Simulation summary

compound	system	theory	remark	mean bond length from Fe to the ligand's phenolic O [Å]	average Fe–O distance to the coordinated water molecules [Å]	number of solute–outer water hydrogen bonds with the solute as donor	no. of H-bonds accepted from outer H₂O
[Fe(C<sub>6</sub>H<sub>4</sub>O<sub>2</sub>)(H<sub>2</sub>O)<sub>4</sub>]+ in water	octahedral, sextet, ligand bound by 2 phenolic O; ligand, in any protonation state: catecholate	B3LYP-D4/C-PCM with 12 explicit outer waters	a ligand is largely a radical, so the oxidation state is only formal	2.014	2.136	8	5